Computed values

With r²SCAN, we obtain for GaAs [F-43m] (under uniaxial compression along [100], all other stress components relaxed) a [010] lateral strain at a longitudinal compressive strain of 0.8% of 0.2 %, a [010] lateral strain at a longitudinal compressive strain of 2% of 0.6 %, a [010] lateral strain at a longitudinal compressive strain of 4% of 1.3 %, a [010] lateral strain at a longitudinal compressive strain of 6% of 2.0 %, a [010] lateral strain at a longitudinal compressive strain of 8% of 2.8 % and a [010] lateral strain at a longitudinal compressive strain of 10% of 3.6 %. Calculations on LiGe [I41/amd] (crystal structure from r2SCAN) with r²SCAN with spin–orbit coupling yield a product of bulk resistivity and electron mean free path for current along a, with constant mean free path of 17.3 ×10⁻¹⁶ Ω m², a ρ₀λ product along c (constant mean free path approximation) of 21.5 ×10⁻¹⁶ Ω m² and a resistivity scaling figure of merit ρλ (constant-λ approximation, from orientation-averaged σ) of 18.5 ×10⁻¹⁶ Ω m². Calculations on the reaction [C4H9S]* + HfI4 → I* + [C4H9S]HfI3 at a full inhibitor layer of butanethiol (bound by BuSH + OH* → C4H9S* + H2O; 3.3 per nm²) on a-HfO2 with a surface OH coverage of 6.7 per nm² (1.19 nm² supercell, gas pressure 10 Pa) with transition-state theory on ωB97M-V//r²SCAN+rVV10 (remark: not checked against measurements; in the adsorbed product the ligand only bridges to the surface; one patch of a glass that a learned potential made; with estimated vibrations) yield an Arrhenius activation energy for desorption of the gaseous product at 250 °C of 1.11 eV and a log10 k_des (k_des in s⁻¹) for the gaseous product at 250 °C of 9.9. Calculations on a restructured amorphous Si3N4 surface bearing NH2 and NH following uptake of 3.4 HF per nm² (lateral cell area of 1.16 nm²) with r²SCAN+rVV10 (remark: a rebuilt layer, which a real surface needn't reach; from a provisional projection; one patch of a glass that a learned potential made) yield a ⟨ICOHP⟩ of intact N–Si back bonds, before modification, surface N sites taking up 1 added H of -8.14 eV and a mean ICOHP of the intact N–Si back bonds after modification, for surface N bonded to 1 added H of -8.37 eV. Calculations on cubic zinc-blende ZnO with 4.17% of the cations substituted by Ca (fully relaxed, single Zn46Ca2O48 SQS) with GGA-PBEsol (remark: not checked against measurements) yield a unit-cell parameter a of 4.571 Å. With HISS, we obtain for the C_N defect in AlN (total magnetic moment 1 μB for q = 0 and 0 μB for q = -1) (remark: this level is far from its measurements) a ΔQ (0/-1) of 1.12 amu^½ Å and a maximum atomic displacement between charge states 0 and -1 of 0.11 Å. Calculations on a Si atom (in Cl4HOSi2; bonded to 3 Cl and Si) of the adsorbed product of the step O-Si(SiCl3)Cl2* + H2O → O-Si(SiCl3)Cl(OH)* + HCl (earlier: Si2Cl6 binds at O-H and loses Cl as HCl; SiCl3 = trichlorosilyl) on amorphous SiO2 with 4.1 OH per nm² (coverage 0.69 per nm²) with r²SCAN ΔSCF on r²SCAN+rVV10 geometries (remark: its lab check passed, but had no case like this; one small patch, and a learned potential made the glass; the surface is metastable, as it has a lower form; the product may have lower forms) yield a BE(Si 2p3/2) relative to E_vac of the surface prior to adsorption (single-line experimental calibration) of 108.53 eV, a Si 2p3/2 core-level shift with respect to the substrate line of -0.33 eV, an initial-state contribution to the Si 2p3/2 core-level shift relative to the substrate peak of 0.30 eV and a final-state component of the Si 2p3/2 CLS (referenced to the substrate line) of -0.63 eV. Calculations on decomposition of adsorbed SiF(CH3)2 to adsorbed SiFCH3 and adsorbed CH3 on the Mo(110) surface with optB88-vdW//rev-vdW-DF2 (remark: not checked against measurements) yield a reaction energy relative to isolated adsorbed species, without coadsorbate interactions of -0.16 eV. With r²SCAN+rVV10, we obtain for Hf(OtBu)4 adsorbed on bare Cu(111) (non-dissociative adsorption, θ = 0.67 nm⁻²) an E_def,surf of 0.25 eV, an adsorbate strain energy (distortion/interaction analysis) of 2.20 eV, an interaction energy of the deformed adsorbate and surface of -4.02 eV and an Ec^nl contribution to E_ads of -1.57 eV. Calculations on gaseous Fe(PF3)3 (name: tris(trifluorophosphine)iron) with ωB97X-D3(BJ) yield a zero-point vibrational energy (ZPVE) of 0.875 eV. With HSE06 ΔSCF on r²SCAN geometries, we obtain for a Sn_Ga-F_i pair in InGaZnO4 [P2/m] (Ga and Zn ordered in rows, charge 0, atom: F with 1 Sn at 2.03 Å, 2 Zn at 2.04 Å and 6 O at 2.38 to 2.45 Å, part of the defect) (remark: such values missed their lab check, which had only other elements) a F 1s XPS chemical shift vs. F on the O site (q = +1) of -1.48 eV. Calculations on the reaction CoO(iPr-amd)* → CoO* + iPr-amd* on Co(0001) (iPr-amd: N,N'-diisopropylacetamidinate) with rev-vdW-DF2 yield a r(Co···N) of the scissile bond in the transition structure of 2.86 Å, a magnitude of the imaginary frequency at the transition state in the rigid-slab approximation of 52 cm⁻¹, a net Bader charge of the adsorbate at the transition state of -1.09 e and a zero-point energy correction to the forward activation energy of -0.04 eV.